First-principles data

formula & space group & case & functional & result & measured \\
\hline
Ba3As2O8 & R-3m & - & PBEsol & density 5.671 g/cm³; average nearest-neighbor distance 1.921 Å; cell length a 5.753 Å; cell parameter along the c axis 21.14 Å; avg. distance from Ba to its 5 NNs 2.758 Å & density = 5.612 g/cm³ (trigonal), a = 5.753, c = 21.18 Å (trigonal) \\
ordered MoS$_{0.5}$SeTe$_{0.5}$ & P3m1 & point defect Br$_\text{Se}$ (site 1 of 2), 1/8 substitution & r2SCAN+D3(BJ) & ΔE$_{sub}$ 1.11 eV & - \\